First-principles data

Formula; System; Method; Remark; Result
indium zinc oxide (amorphous, 2 In per 1 Zn); "In atom (bonded to 6 O; 3.07 Å from the defect) at interstitial H (charge -1; as H on metal; nearest metals In at 1.9 Å, In at 2.0 Å, Zn at 2.9 Å, In at 3.1 Å and In at 3.1 Å)"; LAK on r2SCAN geometries; "such values missed their lab check, which had only other elements; a learned potential made the glass; usually not the lowest form at this charge"; C_Q(¹¹⁵In) -190 MHz
indium gallium oxide (amorphous, 3 In per 1 Ga); "In atom (bonded to 6 O; 3.38 Å from the defect) at an O vacancy with one H 3.2 Å away (charge -1; as H on metal; the missing O was bonded to 4 In; the metals nearest to the vacant site are In at 1.8 Å, In at 1.8 Å, In at 2.4 Å, In at 3.8 Å and In at 3.8 Å)"; LAK on r2SCAN geometries; "such values missed their lab check, which had only other elements; a learned potential made the glass; metals trap two of the electrons, and in HSE06 such forms are almost never as stable as charge +1"; C_Q(¹¹⁵In) -251 MHz
indium gallium oxide (amorphous, 2 In per 1 Ga); In atom (bonded to 6 O at 2.11 to 2.28 Å), pristine, quenched model 5; HSE06 on r2SCAN geometries; "such values missed their lab check, which had only other elements; a learned potential made the glass"; C_Q(¹¹⁵In) 179 MHz
amorphous mixed oxide of indium, gallium and zinc in the atomic proportions 3:2:1; "In atom (bonded to 7 O; to 6 O without the defect; 3.46 Å from the defect) at an O vacancy (charge +2; the missing O was bonded to 1 In, 1 Ga and 1 Zn; nearest metals In at 2.2 Å, Ga at 2.5 Å, Zn at 2.7 Å, Zn at 2.7 Å and In at 3.5 Å)"; HSE06 on r2SCAN geometries; "such values missed their lab check, which had only other elements; a learned potential made the glass"; C_Q(¹¹⁵In) 142 MHz
amorphous In-Zn oxide (In:Zn = 5:1); In atom (bonded to 6 O at 2.14 to 2.28 Å), defect-free, quenched sample 5; r²SCAN; "such values missed their lab check, which had only other elements; a learned potential made the glass"; "C_Q(¹¹⁵In) 128 MHz; electric-field-gradient (EFG) asymmetry η 0.51"
amorphous mixed oxide of indium, gallium and zinc in the atomic proportions 4:1:1; "In atom (bonded to 6 O; 3.84 Å from the defect) at an O vacancy with one H 3.5 Å away (charge -1; as H on metal; the missing O was bonded to 2 In and 1 Ga; the metals nearest to the vacant site are In at 1.7 Å, In at 1.8 Å, In at 2.1 Å, In at 3.0 Å and In at 3.6 Å)"; HSE06 on r2SCAN geometries; "such values missed their lab check, which had only other elements; a learned potential made the glass; it may ionize in a larger cell; metals trap two of the electrons, and in HSE06 such forms are almost never as stable as charge +1"; C_Q(¹¹⁵In) -187 MHz
indium gallium oxide (amorphous, 1 In per 2 Ga); "In atom (neighbours O at 2.02, 2.07, 2.17, 2.18 and 2.24 Å; nearest metal Ga at 3.08 Å; 3.07 Å from the defect) at an O vacancy (charge +2; the missing O was bonded to 1 In and 2 Ga; nearest metals Ga at 2.4 Å, In at 2.5 Å, Ga at 2.5 Å, In at 3.1 Å and Ga at 3.6 Å)"; LAK on r2SCAN geometries; "such values missed their lab check, which had only other elements; a learned potential made the glass; includes a lasting rearrangement of the glass"; "C_Q(¹¹⁵In) -236 MHz; electric-field-gradient (EFG) asymmetry η 0.40"
amorphous mixed oxide of indium, gallium and zinc in the atomic proportions 2:3:1; "In atom (bonded to 4 O; 3.41 Å from the defect) at an O vacancy with one H 2.5 Å away (charge -1; as H on metal; the missing O was bonded to 2 In, 1 Ga and 1 Zn; the metals nearest to the vacant site are In at 1.6 Å, Ga at 1.7 Å, Zn at 2.3 Å, In at 2.6 Å and In at 3.5 Å)"; r²SCAN; "such values missed their lab check, which had only other elements; a learned potential made the glass; metals trap two of the electrons, and in HSE06 such forms are almost never as stable as charge +1; the sign means little, as η is near 1"; "C_Q(¹¹⁵In) 201 MHz; electric-field-gradient (EFG) asymmetry η 0.92"